Simulation summary

* BrClGd (P6_3mc): HSE06 hybrid DFT calculated E_gap 1.1 eV
* O2Sb (Cm), NM calculation: r2SCAN meta-GGA density 5.48 g/cm^3, cohesive energy 4.09 eV per atom [measured: O2Sb (cervantite, Pna21): density 6.59 g/cm³; O2Sb (phase not stated): cohesive energy 4.1853 eV per atom (0 K)]